## Ca<sub>3</sub>Nb<sub>2</sub>S<sub>7</sub> [#36]
r2SCAN+rVV10 results
highest magnetic moment on any atom: 0.50 μB
saturation magnetic polarisation J<sub>s</sub>: 0.00 T
E(lowest non-FM order) − E(FM): -18 meV per magnetic atom

## NdCoSi [#129]
DFT-PBEsol results
remark: 4f moments left out; the magnetic order is undecided
highest magnetic moment on any atom: 0.32 μB
saturation magnetic polarisation J<sub>s</sub>: 0.06 T
magnitude of the spin polarisation of the Fermi-level density of states: 61 %
E(lowest non-FM order) − E(FM): 1 meV per magnetic atom

## MoGa<sub>31</sub>Sn<sub>7</sub>Sb<sub>16</sub>Te<sub>8</sub>Se [#8]
r2SCAN+rVV10 results
highest magnetic moment on any atom: 2.59 μB
saturation magnetic polarisation J<sub>s</sub>: 0.00 T
magnitude of the spin polarisation of the Fermi-level density of states: 0.00 %
E(lowest non-FM order) − E(FM): -13 meV per magnetic atom

## Ti<sub>3</sub>Co<sub>2</sub> [#123]
DFT-r2SCAN results
remark: the magnetic order is undecided
highest magnetic moment on any atom: 1.40 μB
saturation magnetic polarisation J<sub>s</sub>: 0.27 T
magnitude of the spin polarisation of the Fermi-level density of states: 48 %
E(lowest non-FM order) − E(FM): 0.0 meV per magnetic atom

## ZrVBi [#139]
r2SCAN+rVV10 results
highest magnetic moment on any atom: 1.11 μB
saturation magnetic polarisation J<sub>s</sub>: 0.00 T
magnitude of the spin polarisation of the Fermi-level density of states: 0.00 %
E(lowest non-FM order) − E(FM): -19 meV per magnetic atom

## Ti6Sn2O [I4/mmm]
DFT-r2SCAN results
highest magnetic moment on any atom: 0.50 μB
saturation magnetic polarisation J<sub>s</sub>: 0.00 T
magnitude of the spin polarisation of the Fermi-level density of states: 0.00 %
E(lowest non-FM order) − E(FM): -23 meV per magnetic atom

## cubic spinel nickel rhodite
r2SCAN+U results
highest magnetic moment on any atom: 1.63 μB
saturation magnetic polarisation J<sub>s</sub>: 0.00 T
E(lowest non-FM order) − E(FM): -5 meV per magnetic atom

## Cu6Al19S32 [Cm]
DFT-r2SCAN results
remark: the magnetic order is undecided
highest magnetic moment on any atom: 0.13 μB
saturation magnetic polarisation J<sub>s</sub>: 0.01 T
magnitude of the spin polarisation of the Fermi-level density of states: 79 %